DFT results

When FeNbS2Se2 [P-6m2] is calculated with r2SCAN meta-GGA, the density of states within about 0.2 eV of the Fermi level is 0.619 states/eV per atom, the spin polarisation near the Fermi level is 3.48 % and the largest spin moment on one atom is 2.468 μB.
When Si2Sb2O [No. 139] is calculated with GGA-PBE, the density of states within about 0.2 eV of the Fermi level is 0.360 states/eV per atom.
When WTiO4 [No. 44] (+3.6% isotropic strain within the (001) plane) is calculated with GGA-PBEsol, the density of states within about 0.2 eV of the Fermi level is 0.294 states/eV per atom and the mean in-plane stress, positive in tension is 6.877 GPa.
When HfVSi4 [Amm2] is calculated with r2SCAN meta-GGA, the density of states within about 0.2 eV of the Fermi level is 0.549 states/eV per atom.
When Hf4Ta3 [No. 44] (under an applied pressure of 12 GPa) is calculated with AM05, the density of states within about 0.2 eV of the Fermi level is 1.169 states/eV per atom.
We ran GGA-PBEsol on InBSb2 [P3m1] and found that its density of states within about 0.2 eV of the Fermi level is 0.259 states/eV per atom and its mean Fermi velocity is 4.833 10⁵ m/s.
We ran GFN1-xTB (tight binding) on Si2CGe [No. 8] ([010], [001] shear strain component = +2.4%) and found that its density of states within about 0.2 eV of the Fermi level is 0.051 states/eV per atom, its energy relative to the unstrained cell is 2.034 meV/atom and its shear stress is 1.668 GPa.
When Ta3Re7 [P3m1] (at 6 GPa) is calculated with GGA-PBEsol, the density of states within about 0.2 eV of the Fermi level is 0.910 states/eV per atom.
We ran TPSS on Bi2CuSn [C2/m] (at 0.5 GPa) and found that its density of states within about 0.2 eV of the Fermi level is 0.533 states/eV per atom and its mean Fermi velocity is 9.361 10⁵ m/s.
We ran GGA-PBE on Ni6GaSn [No. 187] (+1.2% isotropic strain within the (0001) plane) (remark: doubtful) and found that its density of states within about 0.2 eV of the Fermi level is 0.815 states/eV per atom.
We ran r2SCAN meta-GGA on Hg2H [P-3m1] (on the lattice of Ag2H) and found that its density of states within about 0.2 eV of the Fermi level is 0.293 states/eV per atom and its mean Fermi velocity is 11.71 10⁵ m/s.
When Mg2CdZnSe4 [P4/mmm] (-2.25% biaxial strain in the (110) plane, other dimensions held) is calculated with r2SCAN meta-GGA (remark: doubtful), the density of states within about 0.2 eV of the Fermi level is 0.061 states/eV per atom.
When TaSnS2 [No. 194] is calculated with TPSS, the density of states within about 0.2 eV of the Fermi level is 0.344 states/eV per atom.
When NbWS2Se2 [No. 187] (+1% isotropic strain within the (0001) plane) is calculated with optB88-vdW, the density of states within about 0.2 eV of the Fermi level is 0.534 states/eV per atom, the energy relative to the unstrained cell is 3.008 meV/atom and the mean in-plane stress, positive in tension is 2.217 GPa.
We ran GGA-PBEsol on Ba3Sr2Bi3 [No. 115] and found that its density of states within about 0.2 eV of the Fermi level is 0.620 states/eV per atom.
We ran RPBE on Hf3Ru3BiAsP [No. 174] (under an applied pressure of 10 GPa) and found that its density of states within about 0.2 eV of the Fermi level is 0.431 states/eV per atom.